According to MACE-MPA-0 (machine-learned potential), ordered Cs0.5Rb1.5PtCl6 (space group P-4m2, #115) has a transverse acoustic velocity vT in polycrystalline form of 1.300 km/s and a θD from the mean sound velocity of 135.6 K.
According to TPSS, neutral interstitial carbon in TiNiAl4 (space group Amm2, #38) (supercell size: 36 atoms) has a DOS near EF (about ±0.4 eV) of 0.459 states/eV per atom.
According to PBEsol, NiMg (space group Pm-3m) has a lattice parameter a of 3.009 Å, a theoretical density of 5.060 g/cm³, an avg. NN distance rNN of 2.606 Å and a minimum interatomic distance of 2.606 Å.
At the HSE06@PBE level, Li2TaSbO6 (space group R-3, #148) shows a calculated band gap Eg of 4.67 eV.
According to PBE+D3(BJ), substitutional platinum on the selenium site (site 2 of 2) in ordered K0.5Rb1.5SeBr3Cl3 (space group R3m, #160) (on 1 of 4 sublattice sites) has a lattice parameter a of 7.272 Å, a lattice parameter c of 35.21 Å, a mean distance between the dopant and its 6 nearest neighbours of 2.419 Å and a relative change in volume per atom of -0.933 %.
At the LDA level, Co2NiSi6 (space group P-3m1, #164) shows an atomic volume of 12.4 Å³ per atom.
According to PBE, In2AgSn (110) (space group P4/mmm, #123) (7.0 Å thick film) has a DOS near EF (about ±0.2 eV) of 0.458 states/eV per atom.
At the LDA level, ZrTi2N3 (110) (space group I4/mmm, #139) (6.6 Å thick film) shows a work function of 3.12 eV.
At the PBE level, the neutral selenium vacancy in a sheet of ordered SnS1.5Se0.5 (supercell size: 36 atoms) shows an electron affinity of 5.10 eV.
According to r²SCAN, substitutional phosphorus on the oxygen site in t-ZrO2 (P doping level: 25%) has a calculated largest energy gap near the Fermi level of 0.412 eV and a calculated occupied-unoccupied gap of 0.000 eV. When undoped ZrO2 (tetragonal, P42/nmc) is measured, the band gap is 5.8 eV.
At the PET-OMat-S (machine-learned potential) level, HfSnS4 (110) (space group Imma, #74) (10.3 Å thick film) shows a specific surface energy of 0.34 J/m^2.
At the r²SCAN level, a neutral Si vacancy (site 1 of 10) in SnGeSi10 (space group Cm) (36-atom cell) shows a mean radial shift ⟨Δr⟩ of the defect's first neighbours (negative if inward) of -0.213 Å and a displacement d_max of the most displaced host atom of 0.433 Å.
According to PBEsol+D3(BJ), a neutral iodine-on-sulfur antisite defect (site 3 of 4) in ordered SbSBr0.25I0.75 (space group Pm, #6) (relative to the pure elements, supercell of 24 atoms) (remark: doubtful: it includes the strain energy of another functional's geometry) has a defect formation energy of 0.77 eV.
At the r2SCAN+rVV10 level, substitutional phosphorus on the oxygen site (site 2 of 2) in layered Li2MnO3 (on 1 of 18 sublattice sites) (remark: doubtful: it includes the strain energy of another functional's geometry) shows a substitutional energy of 7.05 eV.
According to PET-MAD-S 1.6 (machine-learned potential), substitutional tantalum on the molybdenum site (site 1 of 2) in CaPbMo2O8 (space group I-4, #82) (on 1 of 4 sublattice sites) has a substitutional energy of -0.87 eV.
At the SevenNet-l3i5 (machine-learned potential) level, substitutional fluorine on the sulfur site (site 1 of 3) in HgS (space group P63mc, #186) (on 1 of 18 sublattice sites) shows a substitutional energy of -1.62 eV.
At the SevenNet-l3i5 (machine-learned potential) level, the (110) surface of TaNiSi (space group F-43m) (7.9 Å film) shows a specific surface energy of 1.87 J/m^2.
At the SevenNet-l3i5 (machine-learned potential) level, Mg2CdZnO4 (space group P3m1) shows an atomic volume of 13.4 Å³ per atom.
At the PET-OMat-S (machine-learned potential) level, AuCu3Sn4 (space group Cmce, #64) shows a ΔHf of -0.07 eV atom⁻¹.
At the PBE level, a neutral As-on-Ta antisite in TaAsO5 (space group Pnma) (28-atom cell, from the pure elements) (remark: doubtful) shows a defect formation energy of 8.10 eV.
At the r²SCAN level, the (11-20) surface of MnCo (space group P-6m2) (6.1 Å film) (remark: doubtful) shows a work function of 4.44 eV.
According to PBE, the neutral tin vacancy in Nb6PbSn (space group Pm-3, #200) (relative to the pure elements, supercell of 32 atoms) has a defect formation energy of 4.45 eV.
At the PBEsol level, ZrTiSi2 (space group Pmn21) (remark: without LO-TO splitting) shows a highest-frequency Γ mode without LO–TO splitting of 435 cm⁻¹.
At the r²SCAN level, InAlO3 (space group R3c, #161) shows a hole effective mass (harmonic mean over directions) of 2.857 mₑ.